## gaseous GeH2(OH2), name: aquadihydridogermanium
ωB97M-V//ωB97X-D3(BJ) results
remark: not checked against measurements
vertical ionization energy: 8.46 eV
adiabatic IP: 7.72 eV
adiabatic electron affinity EA_ad (anion fragments into a weakly bound complex): 0.95 eV
vertical detachment energy of the anion (weakly bound fragments): 1.45 eV

## F-substituted ZnO (P63mc, O-site dopant fraction 2.08%, dopant density 8.8×10²⁰ cm⁻³), periodic dopants in charge state q = 0, undoped lattice parameters from r2SCAN, w/o SOC
HSE06 on r²SCAN geometries results
remark: this method missed its lab check
calculated ΔE$_{g}$ (undoped host, same electron density, jellium background): -0.105 eV
blue shift of the absorption edge of the undoped host at the same electron concentration in jellium: 1.056 eV
electron effective mass from the plasma frequency (undoped host in jellium, same n): 0.411 m₀
bare free-carrier plasmon energy of the impurity-free host with the same number of added electrons in jellium: 1.72 eV

## orthorhombic Al$_{4}$OSi$_{6}$Sr$_{10}$ (Immm), lattice parameters a < b < c
r²SCAN results
a: 4.828 angstrom
b lattice parameter: 13.343 angstrom
c lattice constant: 18.447 angstrom

## bilayer van der Waals heterostructure of HfS$_{2}$ on GaS with parallel AbbA BcA stacking, registry given bottom first, anions in caps, strained to a shared lattice constant a
optB86b-vdW results
remark: not checked against measurements; sensitive to the choice of valence shells
interlayer gap Δz between the interfacial atomic planes: 3.050 angstrom

## H-passivated Si(100)-2×1 with each dimer atom bonded to one H, reaction Ge2H6 → GeH2(GeH3)* + H* (opening one of the surface's Si-Si bonds), cell footprint 1.18 nm²
r²SCAN+rVV10 results
Ge-Si distance of the bond formed in the reaction, in the product geometry: 2.38 angstrom
H-Si distance of the bond formed in the reaction, in the product geometry: 1.49 angstrom

## clean RuAl(110) surface, Cl atom (bonded to Si, and to Ru of the surface; one of 2 alike) of intact adsorbed SiHCl3, θ = 1.00 nm⁻²
RPBE ΔSCF on r²SCAN+rVV10 geometries results
remark: not checked against measurements; at best metastable, as a reacted form is lower
Cl 2p3/2 core-electron binding energy shift (ΔCEBE) relative to Cl bound to Si in an isolated SiHCl$_{3}$ molecule once the adsorbate-free substrate's work function is added: -1.34 eV

## orthorhombic hafnium oxide (Pca2$_{1}$), migration of the F$_{O}$–v$_{O}$ pair, path: the lowest for long-range travel along one line, charge +3
HSE results
remark: the pair may not be bound; not checked against measurements
barrier height for migration: 0.57 eV

## amorphous Al2O3 with 7.2 OH per nm², C atom (bonded to 3 H and N; one of 6 alike) of intact adsorbed Al(NMe2)3, coverage 0.90 per nm²
PBEsol ΔSCF on r²SCAN+rVV10 geometries results
remark: not checked against measurements; one small patch, and a learned potential made the glass; the surface is metastable, as it has a lower form; at best metastable, as a reacted form is lower; a bond of the surface opens
E$_{b}$(C 1s) − E$_{b}$(1s of C bonded to 3 H and N in gaseous Al(NMe2)3): -0.41 eV

## gaseous TiBr3, name: titanium tribromide
B2GP-PLYP-D3(BJ)//ωB97X-D3(BJ) results
remark: not checked against measurements
adiabatic IP: 8.30 eV
electron affinity at the fixed neutral geometry: 1.75 eV
adiabatic electron affinity: 2.18 eV
VDE of the anion: 2.61 eV

## cleavage of free SbClBr⁺ into SbCl and Br with the charge retained on the Br fragment
ωB97M-V//ωB97X-D3(BJ) results
remark: not checked against measurements
dissociation energy D_0: 6.09 eV

## non-crystalline Ga-Zn oxide of metal composition Ga:Zn = 1:5, O atom (of a hydroxyl; neighbours Zn at 1.98 Å (which has 4 O), Zn at 2.04 Å (4 O); H at 0.968 Å; 0.97 Å from the defect) at an O vacancy holding two H (charge +2; as one H on metal and a hydroxyl; the missing O was bonded to 2 Ga and 1 Zn; nearest metals Ga at 1.4 Å, Zn at 1.9 Å, Ga at 2.3 Å, Zn at 3.6 Å and Zn at 3.6 Å)
r²SCAN results
remark: not checked against measurements; a learned potential made the glass; includes a lasting rearrangement of the glass; without the cell's charged background, about 0.2 eV higher per unit of positive charge; with the core hole its sign may differ
O 1s binding energy shift in the initial-state approximation, relative to the O mean in the pristine film: 0.56 eV
initial-state contribution to the O 1s binding energy shift, referenced to the same atom with no defect present: 0.08 eV

## clean Si-Co-Si trilayer-terminated CoSi$_{2}$(111), reacted ZrCl4 (split into Cl3Zr (on Co and Si) and Cl (on Co and Si)), θ = 0.91 nm⁻²
r²SCAN on r²SCAN+rVV10 geometries results
remark: other products may be lower
Φ_(surface+adsorbate): 5.34 eV